Simulation summary

gas-phase Ru(CO)2(OH2)⁺ production via e⁻ + Ru(CO)3(OH2) → Ru(CO)2(OH2)⁺ + CO + 2e⁻
functional: r²SCAN-D4//ωB97X-D3(BJ)
remark: not checked against measurements
minimum energy thermochemically required for the reaction at 0 K: 8.76 eV

the gas-phase ion-pair formation e⁻ + Ru(C2H4)(CO)4 → Ru(CO)4⁻ + C2H4⁺ + e⁻
functional: r²SCAN-D4//ωB97X-D3(BJ)
remark: not checked against measurements
minimum energy thermochemically required for the reaction at 0 K: 9.30 eV

CuCl + H⁺ + 2e⁻ channel in the electron ionization of gas-phase CuHCl
functional: PBE0-D3(BJ)//ωB97X-D3(BJ)
remark: not checked against measurements
minimum energy thermochemically required for the reaction at 0 K: 15.11 eV

the gas-phase ion-pair formation e⁻ + Ti(NH2)2(NMe2) → Ti(NH2)2⁺ + NMe2⁻ + e⁻
functional: PBE0-D3(BJ)//ωB97X-D3(BJ)
remark: not checked against measurements
minimum energy thermochemically required for the reaction at 0 K: 9.43 eV

AlBr + H⁺ + 2e⁻ channel in the electron ionization of gas-phase AlHBr
functional: r²SCAN-D4//ωB97X-D3(BJ)
remark: not checked against measurements
minimum energy thermochemically required for the reaction at 0 K: 15.36 eV

the gas-phase dissociative electron attachment e⁻ + TaOI → TaI + O⁻
functional: ωB97M-V//ωB97X-D3(BJ)
remark: not checked against measurements; a ground state's spin is unsure
minimum energy thermochemically required for the reaction at 0 K: 6.77 eV

gas-phase dissociative electron attachment e⁻ + SiCpMe → SiMe + Cp⁻
functional: PBE0-D3(BJ)//ωB97X-D3(BJ)
remark: not checked against measurements
minimum energy thermochemically required for the reaction at 0 K: 1.29 eV

gas-phase ion-pair formation e⁻ + Me-amd → CH3NC(CH3)NCH2⁺ + H⁻ + e⁻, parent molecule: the neutral radical of the N,N'-dimethylacetamidinato ligand
functional: PBE0-D3(BJ)//ωB97X-D3(BJ)
remark: not checked against measurements
minimum energy thermochemically required for the reaction at 0 K: 9.41 eV

dissociative electron attachment to gas-phase AlCl(NH2)2 forming NH2⁻ and AlCl(NH2)
functional: ωB97M-V//ωB97X-D3(BJ)
remark: not checked against measurements
minimum energy thermochemically required for the reaction at 0 K: 3.99 eV

gas-phase DEA pathway of GeF2(NH2)2 with GeF2(NH2)⁻ as the ionic fragment and NH2 as the neutral fragment
functional: PBE0-D3(BJ)//ωB97X-D3(BJ)
remark: not checked against measurements
minimum energy thermochemically required for the reaction at 0 K: 0.99 eV

Cl⁻ formation from gaseous TiCl(OH) by electron-induced ion-pair dissociation, leaving Ti(OH)⁺
functional: r²SCAN-D4//ωB97X-D3(BJ)
remark: not checked against measurements; an electronic state is unsure
minimum energy thermochemically required for the reaction at 0 K: 8.05 eV

the gas-phase dissociative ionization e⁻ + ScHCl2 → ScCl2⁺ + H + 2 e⁻
functional: B2GP-PLYP-D3(BJ)//ωB97X-D3(BJ)
remark: not checked against measurements
minimum energy thermochemically required for the reaction at 0 K: 10.06 eV